Computed values

Q: What does PBE+U give for Mn2NiV6O18 (P-1)?
A: The net moment is 0.4 μB per atom.

Task: estimate the PBEsol result for VO₂Br (P4/mmm, No. 123) (at the lattice parameters of TaO₂Br).
Answer: net moment 0.0 μB per atom

Task: estimate the PBE+U result for Fe₅La₃SiO₁₄ (P3, No. 143).
Answer: net moment 0.2 μB per atom

Task: estimate the HSE06 result for a 2D form of Bi₂MnS₄ (+1% in-plane biaxial strain).
Answer: net moment 0.7 μB per atom